Simulation summary

LiZnPdF6 (P42nm, tetragonal) was studied in r2SCAN meta-GGA, where its calculated lowest direct bandgap equals 0.66 eV.